DFT results

When β-tridymite-type BeF2 (temperature: 800) is calculated with PET-MAD, the average linear CTE (300–800 K, MD with a universal MLIP) is 9.3 10⁻⁶/K.